DFT results

AuCaSb in No. 194 by r2SCAN => absorptive part of the interband relative permittivity at 3 eV 15, absorptive part of the interband relative permittivity at 5 eV 5.9
Sc2MgAu2Zn2Al in P-4m2 by r2SCAN => electron occupation of the 3d subshell per scandium atom 2.3, Sc 3d-band center vs. E$_F$ (occupied states) -2.19 eV, electron occupation of the 5d subshell per gold atom 9.6, Au 5d-band center vs. E$_F$ (occupied states) -5.42 eV, electron occupation of the 3d subshell per zinc atom 10, Zn 3d-band center vs. E$_F$ (occupied states) -7.73 eV
Br$_6$RuSe$_2$ in No. 12 by r²SCAN+rVV10 => calculated band-gap energy 1.12 eV
Mn$_5$O$_{24}$P$_6$Ti in No. 1 by r²SCAN+U => electron density-of-states effective mass 1.4 m₀, effective density of states for electrons at room temperature 4.3e+19 per cm³, ΔE to next CB (same spin) 0.21 eV, energy of the opposite-spin conduction band minimum above the CBM 0.78 eV, m$_h$ 3.2 m₀, m$_h$* (DOS) 2.3 m₀